Computed values

Crystal, Symmetry, System, Theory, Remark, Result
diamond cubic Si, Fd-3m, "Y on a lattice site (YSi), net spin 1 μB at charge 0 and 0 μB at charge -1", HISS, "other motions may carry the capture; such barriers missed their lab check, and real ones can be far lower", electron capture barrier from Marcus theory (initial charge state 0) 0.63 eV
m-HfO2, -, "C-on-O substitution (CO), on the O site with 3 Hf neighbours at a mean 2.08 Å, net spin 0 μB at charge +4 and 1 μB at charge +3, in a metastable form at charge +4", HISS, "it has rearranged away from the named sites; such barriers missed their lab check, and real ones can be far lower", electron capture barrier from Marcus theory (initial charge state +4) 0.83 eV
4H-CSi, -, "S-on-Si substitution (SSi), on the quasi-cubic site of Si, net spin 1 μB at charge +1 and 0 μB at charge 0", DD-r2SCAN, "the same atoms are lower as another defect; such barriers missed their lab check, and real ones can be far lower", "electron capture barrier from Marcus theory (initial charge state +1) 0.24 eV; hole capture barrier E_b (classical, CCD, initial charge state q = 0) 2.34 eV; non-radiative hole-capture barrier by Marcus theory, starting from charge state 0 2.16 eV"
diamond-cubic Ge, Fd-3m, "Pt on Ge's site, net spin 1 μB at charge +1 and 0 μB at charge 0", DD-r2SCAN, "the spin is unsure; other motions may carry the capture; such barriers missed their lab check, and real ones can be far lower", electron capture barrier from Marcus theory (initial charge state +1) 0.82 eV
alpha-GaN, -, "O interstitial defect (O_i), net spin 1 μB at charge +1 and 0 μB at charge 0", r²SCAN, "the same atoms are lower as another defect; other motions may carry the capture; from an extrapolated curve; such barriers missed their lab check, and real ones can be far lower", electron capture barrier from Marcus theory (initial charge state +1) 0.15 eV
C, Fd-3m, "Os on a lattice site (OsC), net spin 0 μB at charge 0 and 1 μB at charge -1", HISS, "such barriers missed their lab check, and real ones can be far lower", electron capture barrier from Marcus theory (initial charge state 0) 0.02 eV
α-Al2O3, R-3c, "P-on-Al substitution (PAl), net spin 0 μB at charge 0 and 1 μB at charge -1", r²SCAN, "other motions may carry the capture; from an extrapolated curve; such barriers missed their lab check, and real ones can be far lower", "non-radiative hole-capture barrier by Marcus theory, starting from charge state -1 0.49 eV"
wurtzite AlN, P6_3mc, "N-site vacancy (VN), net spin 0 μB at charge +1 and 1 μB at charge 0", DD-r2SCAN, "such barriers missed their lab check, and real ones can be far lower", electron capture barrier from Marcus theory (initial charge state +1) 0.21 eV
m-O2Zr, -, "Mo-on-Zr substitution (MoZr), net spin 1 μB at charge +1 and 2 μB at charge 0", HISS, "the host also self-traps holes; such barriers missed their lab check, and real ones can be far lower", "non-radiative hole-capture barrier by Marcus theory, starting from charge state 0 0.75 eV"
rocksalt MgO, -, "S-on-O substitution (SO), net spin 0 μB at charge +4 and 1 μB at charge +3", DD-r2SCAN, "a lower electronic state was found; one charge is never the lowest (negative U); an unsure charge correction; one vibration describes it poorly; such barriers missed their lab check, and real ones can be far lower", "electron capture barrier from Marcus theory (initial charge state +4) 0.55 eV; hole capture barrier E_b (classical, CCD, initial charge state q = +3) 0.35 eV; non-radiative hole-capture barrier by Marcus theory, starting from charge state +3 0.10 eV"
β-Ga2O3, -, "Li-on-Ga substitution (LiGa), on the Ga site with 4 O neighbours at a mean 1.84 Å, net spin 2 μB at charge 0 and 1 μB at charge -1", DD-r2SCAN, "the host also self-traps holes; such barriers missed their lab check, and real ones can be far lower", "non-radiative hole-capture barrier by Marcus theory, starting from charge state -1 0.12 eV"
zincblende Si0.5Ge0.5, F-43m, "C–vacancy defect pair (CSi–VSi), an ordered alloy, net spin 0 μB at charge 0 and 1 μB at charge -1", HISS, "the same atoms are lower as another defect; the spin is unsure; such barriers missed their lab check, and real ones can be far lower", "electron capture barrier from Marcus theory (initial charge state 0) 0.49 eV; non-radiative hole-capture barrier by Marcus theory, starting from charge state -1 0.51 eV"